{"formula": "freestanding (110)-oriented monoclinic ZrO2 (P21/c) thin film with a thickness of 8 cation layers", "case": "2×1 lateral cell, bare surfaces", "xc": "LDA on r2SCAN+rVV10 geometries", "remark": "not checked against measurements", "surface energy γ (mean of both faces) [J m-2]": 1.56, "energy difference E − Em (m: bulk monoclinic P21/c phase) [meV per cation]": 469.9, "abs. face-to-face vacuum-level offset [eV]": 0.00}
{"formula": "free-standing (100) slab of polar orthorhombic (Pca21) HfO2 with 6 cation layers", "case": "polar axis [001], F-substituted surfaces, 2 O per 25 Å² on each face exchanged for 2 F apiece", "xc": "PBEsol on r2SCAN+rVV10 geometries", "remark": "not checked against measurements", "surface energy γ (mean of both faces, relative to the crystal and free HF and H2O at 0 K) [J m-2]": -1.01, "total energy referenced to the monoclinic (P21/c) bulk crystal and isolated HF and H2O at T = 0 K [meV per cation]": -206.7, "energy of the uncleaved crystal above the bulk monoclinic phase (space group P21/c) [meV per cation]": 60.0, "surface reaction energy for HF on the bare film, per O swapped for 2 F with H2O eliminated (negative if downhill) [eV]": -2.088, "abs. face-to-face vacuum-level offset [eV]": 0.00}
{"formula": "a free-standing (101) film of 6 cation layers cut from polar orthorhombic (Pca21) Hf0.5Zr0.5O2", "case": "polar axis c, Hf and Zr in alternate planes, with 1 × (OH⁻ added on the positive face and H⁺ added on the negative face) per 37 Å² cell", "xc": "HSE06 on r2SCAN+rVV10 geometries", "remark": "not checked against measurements", "surface energy γ (mean of both faces, relative to the crystal and free H2O at 0 K) [J m-2]": 1.20, "ΔE vs. bulk m-phase (P21/c) and free H2O at 0 K [meV per cation]": 524.0, "energy of the uncleaved crystal above the bulk monoclinic phase (space group P21/c) [meV per cation]": 66.5, "total-energy change per pair of compensating surface charges, relative to the bare film, with H2O consumed (negative if favored) [eV]": -2.330}